Calculated properties

Formula, Space group, Case, Method, Result
tetragonal BaZn2Al2, "P4/mmm, tetragonal", -, DFT-PBEsol, average DOS within approximately ±0.2 eV of the Fermi level 0.426 states/eV per atom; G_Hill 40.99 GPa; aggregate Young's modulus Y (VRH) 98.95 GPa; stiffness matrix element C11 108.8 GPa; stiffness matrix element C12 16.48 GPa; stiffness matrix element C13 40.16 GPa
hexagonal Ti4ZnInC2, "P-6m2, hexagonal", -, DFT-PBEsol, E_form -0.7 eV atom⁻¹
Ta2Si3C4Ge, I-4m2, -4.5% biaxial strain in the (110) plane, DFT-PBEsol, lowest zone-center optical phonon frequency (negative if imaginary) 32.94 1/cm
In, R-3m, -, SevenNet-l3i5 (machine-learned potential), ΔE relative to I4/mmm 3.65 meV per atom